Simulation summary

UCo2 (space group Fd-3m) by DFT (PBEsol) => surface energy weighted by Wulff facet area fractions 2.462 J m⁻², equilibrium morphology flatness 1, crystal elongation from the Wulff construction 1, ECS sphericity 0.98, ΔEf (5 nm particle) 0.002 eV per atom
GdAsTe (space group Pnma) by DFT (r2SCAN) => surface energy weighted by Wulff facet area fractions 0.73 J m⁻², fraction of the Wulff shape covered by the predominant {hkl} family 29 %, equilibrium morphology flatness 1.07, crystal elongation from the Wulff construction 1.017, ECS sphericity 0.95, ΔEf (5 nm particle) -1.202 eV per atom
lanthanum oxytelluride (La2O2Te) (space group I4/mmm), face: (0 0 1) by r2SCAN+rVV10 => surface energy weighted by Wulff facet area fractions 0.90 J m⁻², equilibrium morphology flatness 1.32, crystal elongation from the Wulff construction 1, ECS sphericity 0.91, ΔEf (5 nm particle) -3.177 eV per atom, contribution of {001} to the surface area of the equilibrium crystal shape (ECS) 6 %
SrCu (space group P63/mmc) by vdW-DF-cx => surface energy weighted by Wulff facet area fractions 0.59 J m⁻², fraction of the Wulff shape covered by the predominant {hkl} family 34 %, equilibrium morphology flatness 1.85, crystal elongation from the Wulff construction 1, ECS sphericity 0.89, ΔEf (5 nm particle) 0.061 eV per atom
1T-hafnium(IV) telluride by r2SCAN+rVV10 => surface energy weighted by Wulff facet area fractions 0.35 J m⁻², fraction of the Wulff shape covered by the predominant {hkl} family 56 %, equilibrium morphology flatness 3.45, crystal elongation from the Wulff construction 1, ECS sphericity 0.73, ΔEf (5 nm particle) -0.872 eV per atom
Zr3AlC2 MAX phase by DFT (PBEsol) => surface energy weighted by Wulff facet area fractions 2.08 J m⁻², fraction of the Wulff shape covered by the predominant {hkl} family 45.7 %, equilibrium morphology flatness 1.02, crystal elongation from the Wulff construction 1, ECS sphericity 0.92, ΔEf (5 nm particle) -0.539 eV per atom
CsGaP (space group P21/c) by r2SCAN+rVV10 => surface energy weighted by Wulff facet area fractions 0.20 J m⁻², fraction of the Wulff shape covered by the predominant {hkl} family 41 %, equilibrium morphology flatness 1.66, crystal elongation from the Wulff construction 1.43, ECS sphericity 0.798, ΔEf (5 nm particle) -0.391 eV per atom
CuNbTe2 (space group P21/m) by DFT (r2SCAN) => surface energy weighted by Wulff facet area fractions 0.37 J m⁻², fraction of the Wulff shape covered by the predominant {hkl} family 56 %, equilibrium morphology flatness 2.4, crystal elongation from the Wulff construction 1.16, ECS sphericity 0.76, ΔEf (5 nm particle) -0.318 eV per atom
LaY3O6 (space group Ia-3) by DFT (PBEsol) => surface energy weighted by Wulff facet area fractions 0.88 J m⁻², fraction of the Wulff shape covered by the predominant {hkl} family 100 %, equilibrium morphology flatness 1, crystal elongation from the Wulff construction 1, ECS sphericity 0.85, ΔEf (5 nm particle) -3.465 eV per atom
Rb2CuF5 (space group Pnma) by DFT (r2SCAN) => surface energy weighted by Wulff facet area fractions 0.293 J m⁻², fraction of the Wulff shape covered by the predominant {hkl} family 37 %, equilibrium morphology flatness 1.52, crystal elongation from the Wulff construction 1.5, ECS sphericity 0.86, ΔEf (5 nm particle) -2.412 eV per atom
Sc4SbTe4 (space group I4/m) by r2SCAN+rVV10 => surface energy weighted by Wulff facet area fractions 0.58 J m⁻², fraction of the Wulff shape covered by the predominant {hkl} family 52 %, equilibrium morphology flatness 1.355, crystal elongation from the Wulff construction 1, ECS sphericity 0.86, ΔEf (5 nm particle) -1.166 eV per atom
Ca2TaMoO6 (space group P21/c) by r2SCAN+U+rVV10 => surface energy weighted by Wulff facet area fractions 1.74 J m⁻², fraction of the Wulff shape covered by the predominant {hkl} family 23 %, equilibrium morphology flatness 1.025, crystal elongation from the Wulff construction 1, ECS sphericity 0.94, ΔEf (5 nm particle) -2.936 eV per atom
Li2Ba5W3O15 (space group P63mc) by DFT (r2SCAN) (remark: with most of the surface rearranged) => surface energy weighted by Wulff facet area fractions 0.64 J m⁻², fraction of the Wulff shape covered by the predominant {hkl} family 38 %, equilibrium morphology flatness 1.095, ECS sphericity 0.86, ΔEf (5 nm particle) -2.779 eV per atom
La3BiO6 (space group I213) by DFT (r2SCAN) => surface energy weighted by Wulff facet area fractions 0.69 J m⁻², equilibrium morphology flatness 1, crystal elongation from the Wulff construction 1, ECS sphericity 0.909, ΔEf (5 nm particle) -2.959 eV per atom
Ca3MoO6 (space group P21/c) by DFT (r2SCAN) => surface energy weighted by Wulff facet area fractions 1.05 J m⁻², fraction of the Wulff shape covered by the predominant {hkl} family 23 %, equilibrium morphology flatness 1.03, crystal elongation from the Wulff construction 1.01, ECS sphericity 0.945, ΔEf (5 nm particle) -2.839 eV per atom
Y2Mo2C3 (space group C2/m) by DFT (PBEsol) => surface energy weighted by Wulff facet area fractions 1.938 J m⁻², fraction of the Wulff shape covered by the predominant {hkl} family 51 %, equilibrium morphology flatness 1.03, crystal elongation from the Wulff construction 1.2, ECS sphericity 0.88, ΔEf (5 nm particle) -0.180 eV per atom
Ti4NbC4 (space group C2/m) by DFT (r2SCAN) => surface energy weighted by Wulff facet area fractions 2.055 J m⁻², fraction of the Wulff shape covered by the predominant {hkl} family 65 %, equilibrium morphology flatness 1.05, crystal elongation from the Wulff construction 1.04, ECS sphericity 0.83, ΔEf (5 nm particle) -0.708 eV per atom
CuIn3As2Se2 (space group P-4m2), face: (1 1 4) by r2SCAN+rVV10 => surface energy weighted by Wulff facet area fractions 0.55 J m⁻², fraction of the Wulff shape covered by the predominant {hkl} family 34 %, equilibrium morphology flatness 1.76, crystal elongation from the Wulff construction 1, ECS sphericity 0.88, ΔEf (5 nm particle) -0.316 eV per atom
Mg3Ir5B2 (space group Pbam) by DFT (r2SCAN) => surface energy weighted by Wulff facet area fractions 1.99 J m⁻², fraction of the Wulff shape covered by the predominant {hkl} family 26.1 %, equilibrium morphology flatness 1, crystal elongation from the Wulff construction 1.19, ECS sphericity 0.95, ΔEf (5 nm particle) -0.276 eV per atom
YHf3N4 (space group R-3m) by DFT (PBEsol) => surface energy weighted by Wulff facet area fractions 1.591 J m⁻², fraction of the Wulff shape covered by the predominant {hkl} family 96 %, equilibrium morphology flatness 1.01, crystal elongation from the Wulff construction 1, ECS sphericity 0.81, ΔEf (5 nm particle) -1.722 eV per atom
strontium tetraborate (SrB4O7) (space group Pmn21) by DFT (r2SCAN) => surface energy weighted by Wulff facet area fractions 1.10 J m⁻², crystal elongation from the Wulff construction 1.21
CsGaSe3 (space group P21/c) by DFT (PBEsol) => surface energy weighted by Wulff facet area fractions 0.13 J m⁻², fraction of the Wulff shape covered by the predominant {hkl} family 52 %, equilibrium morphology flatness 1.15, crystal elongation from the Wulff construction 3.63, ECS sphericity 0.75, ΔEf (5 nm particle) -0.732 eV per atom
TiMoN2 (space group P63/mmc) by DFT (r2SCAN) => surface energy weighted by Wulff facet area fractions 1.176 J m⁻², fraction of the Wulff shape covered by the predominant {hkl} family 35 %, equilibrium morphology flatness 1, crystal elongation from the Wulff construction 1.18, ECS sphericity 0.95, ΔEf (5 nm particle) -0.951 eV per atom
ZrTa2C2 (space group R-3m) by DFT (r2SCAN) => surface energy weighted by Wulff facet area fractions 2.298 J m⁻², fraction of the Wulff shape covered by the predominant {hkl} family 90 %, equilibrium morphology flatness 1, crystal elongation from the Wulff construction 1.07, ECS sphericity 0.83, ΔEf (5 nm particle) -0.551 eV per atom